{"compound": "Fr2ScInCl6", "space_group": "Fm-3m", "method": "PET-MAD-S 1.6 (machine-learned potential)", "remark": "without LO-TO splitting", "highest zone-center phonon [cm⁻¹]": 271}